DFT results

| compound | symmetry | theory | result |
|---|---|---|---|
| tetragonal Ti2TcHg | P4/mmm | DFT-r2SCAN | ΔE_f -0.37 eV atom⁻¹ |
| monoclinic SrZrGeO5 | C2/c | DFT-HSE06 | calculated energy band gap 5.52 eV |